DFT results

When the Ga_Al-N_i associate in wurtzite aluminium nitride (charge +2, spin 1/2, about C1 symmetry, nucleus: N with 4 Al at 1.83 to 1.90 Å, 3.7 Å from the atom with the most spin) is calculated with DD-PBE0 on HSE06 geometries, the a_iso(¹⁴N) is 4.57 MHz, the dipolar hyperfine coupling T of ¹⁴N (A∥ = A_iso + 2T) is 1.53 MHz, the ¹⁴N nuclear quadrupole coupling constant is -0.35 MHz and the atomic spin population (Voronoi partitioning) is 0.027 electrons.
When Mg on B's site next to a vacancy of N in BN in F-43m (charge -1, spin 1/2, about Cs symmetry, nucleus: N with 4 B at 1.54 to 1.59 Å, 4.12 Å from the atom with the most spin, mean of 2 alike) is calculated with hybrid DFT (HSE06), the a_iso(¹⁴N) is 8.05 MHz, the dipolar hyperfine coupling T of ¹⁴N (A∥ = A_iso + 2T) is 1.04 MHz, the ¹⁴N nuclear quadrupole coupling constant is -0.19 MHz, the asymmetry parameter of the electric-field-gradient (EFG) tensor is 0.85, the atomic spin population (Voronoi partitioning) is 0.019 electrons and the s-orbital spin population in the atom's PAW sphere is 0.003 electrons.